Simulation summary

| Formula | Symmetry | System | Functional | Band gap of the bands used, in HSE06 with spin-orbit coupling, negative for an overlap [eV] |
|---|---|---|---|---|
| InGa2Te3 | No. 12 | temperature: 900, bands: hse06, doping: 19 | r2SCAN's bands fitted to HSE06's (with spin-orbit coupling) | 1.68 |
| Pb2Bi2O2S3 | No. 12 | temperature: 900, bands: hse06, doping: 19 | r2SCAN's bands fitted to HSE06's (with spin-orbit coupling) | 1.31 |
| ordered ZnSiSb0.5As1.5 | No. 5 | temperature: 600, bands: hse06, doping: 20 | r2SCAN's bands fitted to HSE06's (with spin-orbit coupling) | 1.30 |
| ordered Cd0.8Zn0.2Te | No. 160 | - | r2SCAN's bands fitted to HSE06's (with spin-orbit coupling) | 1.29 |
| chalcopyrite CdSnP2 | No. 122 | temperature: 600, bands: hse06, doping: 21 | r2SCAN's bands fitted to HSE06's (with spin-orbit coupling) | 1.18 |
| chalcopyrite MgSnP2 | - | temperature: 600, bands: hse06, doping: 21 | r2SCAN's bands fitted to HSE06's (with spin-orbit coupling) | 2.14 |
| ordered GeTe0.5Se0.5 | No. 160 | temperature: 900, bands: hse06, doping: 19 | r2SCAN's bands fitted to HSE06's (with spin-orbit coupling) | 0.62 |
| Ag2ZnSiSe3S | No. 8 | temperature: 900, bands: hse06, doping: 19 | r2SCAN's bands fitted to HSE06's (with spin-orbit coupling) | 1.51 |
| BiSb3Te6 | No. 6 | temperature: 300, bands: hse06, doping: 19 | r2SCAN's bands fitted to HSE06's (with spin-orbit coupling) | 0.13 |
| MgAl2GeN4 | No. 31 | temperature: 300, bands: hse06, doping: 19 | r2SCAN's bands fitted to HSE06's (with spin-orbit coupling) | 4.84 |